Calculated properties

Formula  Space group  System  Functional  Remark  Result
GaIn5Se5Te  P3m1, #156  cadmium atom occupying a gallium lattice site, 1 out of 4  rVV10  -  calculated E_gap (HOMO-LUMO) 0.000 eV
CrKO2  P63/mmc, #194  -  vdW-DF-cx  not the ground state  maximum local spin moment 2.784 μ_B